Simulation summary

## Sc2Ir5SiB2 (space group P4/mbm)
r2SCAN results
shear modulus: 136 GPa
Young's modulus: 349 GPa